DFT results

At the DFT (r2SCAN) level, tetragonal cesium zinc fluoride Cs2ZnF5 in P4/mmm (+1% biaxial strain parallel to (001)) (remark: doubtful: the average over energy may be far from the value at the Fermi level itself, and can even change the other way) shows a near-Fermi-level density of states (DOS, window half-width ≈ 0.2 eV) of 0.872 states/eV per atom.

At the DFT (r2SCAN) level, Ta2Se3 in P21/m (-3% biaxial strain in the (010) plane, other dimensions held) shows a near-Fermi-level density of states (DOS, window half-width ≈ 0.2 eV) of 0.363 states/eV per atom, an E_strained − E_unstrained of 23.75 meV per atom and a mean biaxial stress (tension positive) of -6.941 GPa.

At the DFT (r2SCAN) level, Mo2SiP in P4mm shows a near-Fermi-level density of states (DOS, window half-width ≈ 0.2 eV) of 0.342 states/eV per atom, a ⟨vF⟩ of 5.290 10⁵ m/s, an orientationally averaged unscreened plasma frequency of 4.735 eV, an in-plane Drude plasma frequency of 4.670 eV, a Drude ħω_p (c-axis component) of 4.863 eV and a direction-averaged resistivity scaling figure of merit (ρ0λ) of 13.15 10⁻¹⁶ Ω m².

At the hybrid DFT (HSE06) level, tetragonal vanadium germanide V3Ge in P4/mmm shows a near-Fermi-level density of states (DOS, window half-width ≈ 0.2 eV) of 0.771 states/eV per atom and a ⟨vF⟩ of 2.899 10⁵ m/s.